{"compound": "Mg2SnSiP4", "space_group": "I-4", "system": "temperature: 300, mass of: P, mass: 74.9", "method": "Boltzmann equation in r2SCAN, with P's mass set to 74.9", "share of the lattice thermal conductivity that is tunnelling between modes at 300 K by the Boltzmann equation in r2SCAN, with one element's mass changed [%]": 0.00, "share of the heat-carrying phonons' scattering that is by four-phonon collisions at 300 K by the Boltzmann equation in r2SCAN, with one element's mass changed [%]": 7.0, "free path beyond which half of the heat is carried at 300 K by the Boltzmann equation in r2SCAN, with one element's mass changed [nm]": 222.8, "lattice thermal conductivity along a at 300 K by the Boltzmann equation in r2SCAN, with one element's mass changed [W/(m K)]": 17.33, "lattice thermal conductivity along b at 300 K by the Boltzmann equation in r2SCAN, with one element's mass changed [W/(m K)]": 17.33, "lattice thermal conductivity along c at 300 K by the Boltzmann equation in r2SCAN, with one element's mass changed [W/(m K)]": 17.81}
{"compound": "CuV2O6", "space_group": "P-1", "system": "start: r²SCAN", "method": "G0W0@r2SCAN", "band gap by G0W0 from r2SCAN [eV]": 2.72, "least direct gap within one spin by G0W0 from r2SCAN [eV]": 2.80, "splitting of the conduction edge between the spins by G0W0 from r2SCAN [eV]": 0.00, "splitting of the valence edge between the spins by G0W0 from r2SCAN [eV]": 0.00}
{"compound": "IrHgIn3", "space_group": "Pm-3m", "method": "r2SCAN meta-GGA", "net magnetic moment [μB per atom]": 0.00}
{"compound": "K2AsS3", "space_group": "C2/m", "method": "r2SCAN+rVV10", "formation energy [eV per atom]": -0.93}
{"compound": "Sc5As2", "space_group": "C2/c", "method": "r2SCAN meta-GGA", "volume [Å³ per atom]": 21.4}
{"compound": "KWSbO6", "space_group": "Ima2", "method": "r2SCAN+rVV10", "shear modulus [GPa]": 69, "Young's modulus [GPa]": 170}
{"compound": "Ga4SnSb2Te", "space_group": "I-42m", "method": "strained cells' stresses (r2SCAN+rVV10)", "longitudinal modulus, as AMSET was given it [GPa]": 93}
{"compound": "CsDy2Cl7", "space_group": "Pnma", "method": "r2SCAN+rVV10", "highest vibration at Γ, without the longitudinal shift [cm⁻¹]": 275, "strongest Raman line between 120 and 400 cm⁻¹ [cm⁻¹]": 267, "scattering efficiency of the strongest Raman line between 120 and 400 cm⁻¹ [10⁻⁹ per cm and steradian]": 52.0, "share of the strongest Raman line between 120 and 400 cm⁻¹ in the spectrum's area [%]": 30, "scattering efficiency of all the Raman lines between 120 and 400 cm⁻¹, longitudinal ones aside [10⁻⁹ per cm and steradian]": 155.0}